TiAl (P4/mmm), C trapped at a vacancy of Al | r²SCAN+rVV10 on rescaled r²SCAN geometries (remark: not checked against measurements; run without spin, though r2SCAN would give the crystal moments) | log10 of the vacancies per host atom needed to trap half of the C (100 °C) -3.5 | log10 of the vacancies per host atom needed to trap half of the C (400 °C) -2.2 | log10 of the vacancies per host atom needed to trap half of the C (800 °C) -1.7
Cu (copper) (No. 225), C–vacancy complex | PBEsol on rescaled r²SCAN geometries (remark: not checked against measurements) | log10 of the vacancies per host atom needed to trap half of the C (100 °C) -3.6 | log10 of the vacancies per host atom needed to trap half of the C (400 °C) -2.5 | log10 of the vacancies per host atom needed to trap half of the C (800 °C) -2.0
Ti2N (dititanium nitride) (No. 136), carbon trapped by the nitrogen vacancy | r²SCAN+rVV10 on rescaled r²SCAN geometries (remark: not checked against measurements; the lowest interstitial has a host atom off its site, which may take a high barrier to reach; in the undisturbed crystal it would dissolve less, bind to vacancies much more strongly and perhaps move faster) | log10 of the vacancies per host atom needed to trap half of the C (100 °C) -26.8 | log10 of the vacancies per host atom needed to trap half of the C (400 °C) -14.6 | log10 of the vacancies per host atom needed to trap half of the C (800 °C) -8.9
TiAl3 (titanium trialuminide) (No. 139), carbon trapped by the aluminum vacancy, energetically preferred site on the Al sublattice | PBEsol on rescaled r²SCAN geometries (remark: not checked against measurements) | log10 of the vacancies per host atom needed to trap half of the C (100 °C) -7.4 | log10 of the vacancies per host atom needed to trap half of the C (400 °C) -4.5 | log10 of the vacancies per host atom needed to trap half of the C (800 °C) -3.2
CoSi (cobalt monosilicide) (No. 198), carbon trapped by the cobalt vacancy | PBEsol on rescaled r²SCAN geometries (remark: not checked against measurements) | log10 of the vacancies per host atom needed to trap half of the C (100 °C) -11.6 | log10 of the vacancies per host atom needed to trap half of the C (400 °C) -6.8 | log10 of the vacancies per host atom needed to trap half of the C (800 °C) -4.5
ZrN (zirconium nitride) (No. 225), carbon trapped by the zirconium vacancy | r²SCAN+rVV10 on rescaled r²SCAN geometries (remark: not checked against measurements) | log10 of the vacancies per host atom needed to trap half of the C (100 °C) -12.7 | log10 of the vacancies per host atom needed to trap half of the C (400 °C) -7.0 | log10 of the vacancies per host atom needed to trap half of the C (800 °C) -4.4
Ni (Fm-3m), C trapped at a vacancy, ferromagnetic | PBEsol on rescaled RPBE geometries (remark: not checked against measurements) | log10 of the vacancies per host atom needed to trap half of the C (100 °C) -2.6 | log10 of the vacancies per host atom needed to trap half of the C (400 °C) -1.8 | log10 of the vacancies per host atom needed to trap half of the C (800 °C) -1.5
CoAl (cobalt aluminide) (No. 221), carbon trapped by the aluminum vacancy | RPBE on rescaled r²SCAN geometries (remark: not checked against measurements; run without spin, though r2SCAN would give the crystal moments) | log10 of the vacancies per host atom needed to trap half of the C (100 °C) -29.1 | log10 of the vacancies per host atom needed to trap half of the C (400 °C) -16.5 | log10 of the vacancies per host atom needed to trap half of the C (800 °C) -10.6
TaN (P-6m2), C trapped at a vacancy of Ta | PBEsol on rescaled r²SCAN geometries (remark: not checked against measurements) | log10 of the vacancies per host atom needed to trap half of the C (100 °C) -38.2 | log10 of the vacancies per host atom needed to trap half of the C (400 °C) -21.2 | log10 of the vacancies per host atom needed to trap half of the C (800 °C) -13.3
IrSi (Pnma), C trapped at a vacancy of Si | r2SCAN meta-GGA (remark: not checked against measurements) | log10 of the vacancies per host atom needed to trap half of the C (100 °C) -26.0 | log10 of the vacancies per host atom needed to trap half of the C (400 °C) -14.8 | log10 of the vacancies per host atom needed to trap half of the C (800 °C) -9.5